Computed values

MgSc3Hf2N6 (space group C2/m) was studied in r2SCAN, where its Hf NQCC (absolute value) equals 247 MHz and its highest NQR transition frequency for Hf equals 51.5 MHz. BaPdPtBi2 (space group P21/m, No. 11) was studied in r2SCAN+rVV10, where its Pd NQCC (absolute value) equals 38.8 MHz and its highest NQR transition frequency for Pd equals 10.3 MHz. LiBa2CuAs2 (space group P-6m2) was studied in r2SCAN+rVV10, where its mean atoms-in-molecules (AIM) basin volume for Li equals 3.9 Å^3, its mean atoms-in-molecules (AIM) basin volume for Ba equals 27.8 Å^3, its mean atoms-in-molecules (AIM) basin volume for Cu equals 19.0 Å^3 and its mean atoms-in-molecules (AIM) basin volume for As equals 37.8 Å^3. Within r2SCAN, BaCu4Se4 (space group I4/m, No. 87) is found to have a real part of the dielectric constant at a wavelength of 633 nm of 4.7 and an ε″(633 nm) of 1.1.